[r2SCAN] tetragonal O5 Pt3 Rh1 (space group P4_2/m, #84): density = 11.40 g/cc, E_hull (compound itself excluded from the hull) = 57 meV per atom, E_coh = 4.67 eV/atom, N(E_F) = 0.27 per eV per atom
[r2SCAN] orthorhombic Cs3 Sb2 Tm1 (space group Ibam, #72): density = 4.46 g/cc, E_hull (compound itself excluded from the hull) = -31 meV per atom